Calculated properties

Task: estimate the r2SCAN result for a rhodium-for-titanium substitution in TiAl3 (I4/mmm, no. 139).
Answer: Bader charge of Rh -2.28 e, magnetic moment of Rh 0.15 μB, relaxation volume -5.3 Å³ and shortest Rh-Al distance 2.65 Å